Compound, Space group, System, measured, Functional, Remark, Electron affinity [eV]
YScInN3(110), "I4mm, #107", 9.4 Å thick layer, -, LDA, -, 3.23
ScAuGe(11-20), "P63mc, #186", 8.6 Å thick layer, -, PBEsol, -, 4.13
rutile GeO2(101), "P42/mnm, #136", 7.3 Å thick layer, -, PBEsol, -, 5.07
ilmenite MgSnO3(0001), -, 18.8 Å thick layer, -, revTPSS, -, 3.15
Hf2Pt2Se7S, -, sheet, -, HSE06, doubtful, 4.43
NaCrSe2, -, "(11-20) film, about 8 Å thick (on the ordered crystal's own axes), with Hg for the outermost Na", -, HSE06, -, 5.09
In6TeS2Se3, -, sheet, -, revPBE, doubtful, 4.36
SnSi2Ge3(11-20), "P3m1, #156", "hydrogen-terminated film, 4.1 Å thick", -, PBEsol, -, 3.00
In3Ga2P2As3, R3m, "(11-20) surface, 6.2 Å film", -, r2SCAN, -, 4.56
alpha-LiGaO2(11-20), -, 8.7 Å thick layer, -, HSE06@PBE, -, 2.98
galena (PbS), "Fm-3m, #225", "(001) surface plane, 18.0 Å thick layer", PbS (Fm-3m): electron affinity = 4.6 eV (300 K), HSE06, -, 3.17
GeSiO4(010), "P21/c, #14", 4.4 Å thick layer, -, r2SCAN, -, 5.11
InBP2, P3m1, "(11-20) surface, 7.2 Å film", -, PBE, -, 4.24
In2BSb3, Imm2, "(100) surface, 6.3 Å film", -, r2SCAN, -, 4.49
Li3Bi(0001), "P63/mmc, #194", 4.3 Å thick layer, -, PBE+D3(BJ), -, 1.57
GeP, "C2/m, #12", "sheet, layer count 2", -, PBE+D3(BJ), -, 4.21